crystal  case  theory  remark  result
fluorinated α-Al2O3 (0001) surface with an F coverage of 15.3 nm⁻²  ligand transfer F* + AlCl(CH3)2 → CH3* + AlFCl(CH3), which hands CH3 to a top Al atom (originally bonded to 3 O and 3 F; already with 2 CH3 in place of as many F), 1.37 nm² cell  HSE06-D3(BJ)//r2SCAN+rVV10  r2SCAN+rVV10 missed its lab check on barriers; a higher saddle may lie on the way; a lower path may exist; a surface atom is also pulled from its site; other bonds change too  intrinsic activation energy (relative to the adsorbed reactant) 1.22 eV; TS energy relative to separated reactants 0.64 eV; reverse barrier from an intermediate 0.35 eV; maximum energy climb along the path through desorption, from any state to a later one 2.27 eV
(101)-oriented alpha-cristobalite SiO2 with a silanol number of 4.9 OH/nm2 (all single silanols)  reaction O-H* + Nb(OEt)5 → O-Nb(OEt)4* + EtOH (first ligand exchange), 1.63 nm² cell  HSE06-D3(BJ)//r2SCAN+rVV10 with a ωB97M-V cluster correction  r2SCAN+rVV10 missed its lab check on barriers  E_a (from the adsorbed state) 0.08 eV; E_TS relative to the separated reactants -1.53 eV; reverse activation barrier E_a,r with respect to the adsorbed products 0.52 eV; largest energy rise from any state to any later state along the reaction coordinate, including product desorption 0.98 eV
Si(110), with one H on each top Si atom  etch step (*Si)(*SiH)2Si(OH) + HF(g) → (*SiH)2SiF(OH) + *SiH (HF breaking the Si-Si back bond), 1.25 nm² cell  HSE06-D3(BJ)//r2SCAN+rVV10  r2SCAN+rVV10 missed its lab check on barriers  energy barrier from the adsorbed reactants to the transition state 2.10 eV; barrier height relative to the separated reactants 1.67 eV; energy barrier for the reverse reaction 2.40 eV
chlorine-covered germanium (001) 2×1 surface  reaction SiH2(g) + Cl* → SiH2Cl* (insertion in a surface bond) at a surface Ge atom, 2.56 nm² cell  HSE06-D3(BJ)//r2SCAN+rVV10 with a ωB97M-V cluster correction  not checked against measurements; a barrierless path may exist; a lower path may exist; other bonds change too  activation energy from the start of the reaction path 1.32 eV; activation energy for the back reaction 2.51 eV
NH2/NH-terminated β-Si3N4(0001) (6.0 and 6.0 nm⁻², respectively)  reaction N-Ti(NMe2)3* + N2H4 → N-Ti(NMe2)2(NHNH2)* + HNMe2 (co-reactant's ligand exchange; following N-H* + Ti(NMe2)4 → N-Ti(NMe2)3* + HNMe2; the grafted Ti is bonded to one NH of the surface), 1.50 nm² cell  rev-vdW-DF2//r2SCAN+rVV10  r2SCAN+rVV10 missed its lab check on barriers  E_a (from the adsorbed state) 0.91 eV; E_TS relative to the separated reactants 0.31 eV; reverse activation barrier E_a,r with respect to the adsorbed products 0.26 eV; largest energy rise from any state to any later state along the reaction coordinate, including product desorption 0.91 eV
hydroxylated monoclinic HfO2(-111), with 2.3 terminal OH and 2.3 bridging OH per nm²  reaction O-TaCl4* + H2O → O-TaCl3(OH)* + HCl (co-reactant's ligand exchange; following O-H* + TaCl5 → O-TaCl4* + HCl; the grafted Ta is bonded to two O of the surface), 1.31 nm² cell  r2SCAN+rVV10  this method missed its lab check on barriers; a higher saddle may lie on the way; the barrier may be largely the molecule's release from another site; the products lie above the transition state; the reference surface relaxed to a lower form; the saddle covers only part of the step; the surface rearranged as it relaxed  E_a (from the adsorbed state) 1.19 eV; E_TS relative to the separated reactants -0.31 eV; largest energy rise from any state to any later state along the reaction coordinate, including product desorption 1.61 eV